DFT results

crystal & symmetry & system & theory & result \\
\hline
La2PtPb3 & Imm2 & - & TM & density of states within about 0.2 eV of the Fermi energy 0.621 states/eV per atom \\
Ti4MgC2P & P-6m2 & - & r2SCAN+SOC & V/N 14.1 Å³ per atom \\
AuAs & P-3m1 & - & rMS-RPBEl & V/N 21.4 Å³ per atom \\
RbK2TlCl4 & P2/m & - & SevenNet-l3i5 (machine-learned potential) & modulus of rigidity (Hill average) 8.36 GPa; Young's modulus (Voigt–Reuss–Hill average) 21.39 GPa; Poisson's ratio (Voigt–Reuss–Hill average) 0.280; polycrystalline longitudinal elastic wave velocity v_l 2.981 km s⁻¹; transverse elastic wave velocity in the polycrystal 1.647 km s⁻¹; θ_D from the mean sound velocity 168.1 K \\
BaMnGe & P4/nmm & -3% biaxial strain in the (100) plane, other dimensions held & PET-OMat-S (machine-learned potential) & lowest optical-branch frequency at the BZ center (negative for an imaginary mode) 53.20 cm⁻¹ \\
wolframite-type ScTaO4 & - & -3% uniaxial strain parallel to [010] & vdW-DF-cx & V/N 11.4 Å³ per atom \\
δ′-Ti2N & I41/amd & under biaxial strain of -1% in the (100) plane & DFT-PBEsol & density of states within about 0.2 eV of the Fermi energy 0.422 states/eV per atom; energy difference ΔE with respect to the unstrained lattice 3.113 meV/atom; average in-plane stress (σ_xx + σ_yy)/2 (tensile > 0) -4.106 GPa \\
Li2BeZnSb2 & P-4m2 & - & DFT-PBEsol & θ_D from the mean sound velocity 316.1 K \\